- Fe12CoNi3 [Pm-3m]: EAM (force field) K_0 163 GPa
- hexagonal RhNi3 intermetallic [P63/mmc], (0001) face, 8.2 Å thick: DFT-PBEsol vacuum work function 5.20 eV
- Ta5GaSi2 [Fmmm], Sn substituting for Ga, 1 in 4: r²SCAN+SOC (remark: doubtful: it includes the strain energy of another functional's geometry) substitution energy 1.14 eV
- rhombohedral BaO2F [R3m], P substitutional on O (4-fold site), substitution level 1/16: DFT-PBEsol (remark: doubtful: the cell isn't fully relaxed) average DOS within approximately ±0.4 eV of the Fermi level 0.726 states/eV per atom
- Cs2VF4 [I4/mmm]: DFT (r2SCAN) (remark: not the ground state) calculated maximum bandgap in the neighbourhood of the Fermi energy 1.944 eV, calculated energy gap between occupied and unoccupied states 1.944 eV
- triclinic Ba2Al3 intermetallic [P-1], Zn substitutional on Al (site 1 of 2), substitution level 1/18: DFT (r2SCAN) average DOS within approximately ±0.4 eV of the Fermi level 0.558 states/eV per atom
- monoclinic La3Ag5Zn6 intermetallic [C2/m]: DFT (r2SCAN) average DOS within approximately ±0.4 eV of the Fermi level 0.550 states/eV per atom
- CuAl2Se3I [Cm], (010) surface, 3.9 Å film: DFT (r2SCAN) calculated band gap 2.05 eV
- monoclinic Sc6SiSe3S2 [C2/m]: DFT (r2SCAN) E_f -1.82 eV/atom
- MoO3-II [P21/m], Ge substituting for Mo, 1 in 8: DFT (r2SCAN) total spin moment per cell 2 μ_B, largest atomic spin magnetic moment 1.126 μ_B
- half-Heusler ZrNiGe [F-43m]: PBE0 atomic volume 16.6 Å³/atom
- orthorhombic barium calcium sulfide (Ba2CaS3) [Immm], (100) face, 8.6 Å thick: SCAN (remark: doubtful: it includes the strain energy of another functional's geometry) E_surf 0.77 J/m²
- (11-20)-oriented rhombohedral Ru surface [R-3m], 5.4 Å thick: AM05 average DOS within approximately ±0.2 eV of the Fermi level 1.221 states/eV per atom
- tetragonal ordered In0.2Al0.8P0.4As0.6 [I-4m2]: r²SCAN0 calculated maximum bandgap in the neighbourhood of the Fermi energy 2.776 eV, calculated energy gap between occupied and unoccupied states 2.776 eV
- orthorhombic yttrium scandium gallium nitride (YSc6GaN8) [Pmm2]: DFT (r2SCAN) unit-cell parameter a 4.534 angstrom, b 4.546 angstrom, unit cell dimension c 9.054 angstrom
- rhombohedral Nb2CSb [R-3m], Ge substitutional on Sb, substitution level 1/13: hybrid DFT (HSE06) average DOS within approximately ±0.4 eV of the Fermi level 0.519 states/eV per atom